* WCo (P-6m2, #187), on the lattice of WRu: SevenNet-0 (machine-learned potential) (remark: without LO-TO splitting) highest Γ-point phonon frequency 85 cm⁻¹
* Mg2AuCu3 (R-3m, #166): SevenNet-l3i5 (machine-learned potential) (remark: without LO-TO splitting) highest Γ-point phonon frequency 286 cm⁻¹
* NbGe2 (I4/mmm): GGA-PBE (remark: without LO-TO splitting) highest Γ-point phonon frequency 211 cm⁻¹
* TiGe (F-43m): GGA-PBEsol (remark: without LO-TO splitting) highest Γ-point phonon frequency 254 cm⁻¹
* Ba2ZrTiO6 (Amm2, #38): rigid-ion Morse (force field) (remark: doubtful; without LO-TO splitting) highest Γ-point phonon frequency 880 cm⁻¹
* MoOS (F-43m, #216), +1.8% shear strain between [001] and [110]: PET-OMat-S (machine-learned potential) (remark: without LO-TO splitting) highest Γ-point phonon frequency 394 cm⁻¹
* AlNbC2 (P63mc, #186), on the lattice of GaNbC2: GGA-PBE (remark: without LO-TO splitting) highest Γ-point phonon frequency 806 cm⁻¹
* Na3VO4 (I-42m, #121), +2.4% biaxial strain in the (001) plane: GGA-PBEsol (remark: without LO-TO splitting) highest Γ-point phonon frequency 817 cm⁻¹
* NaLi2F3 (I4/mmm, #139): GGA-PBE (remark: without LO-TO splitting) highest Γ-point phonon frequency 464 cm⁻¹
* CoZn (P-6m2, #187): revPBE (remark: without LO-TO splitting) highest Γ-point phonon frequency 270 cm⁻¹
* SrMg2Tl (P4/mmm, #123): GGA-PBEsol (remark: without LO-TO splitting) highest Γ-point phonon frequency 204 cm⁻¹
* CoNi4Cu5 (P-6m2, #187): EAM (force field) (remark: without LO-TO splitting) highest Γ-point phonon frequency 286 cm⁻¹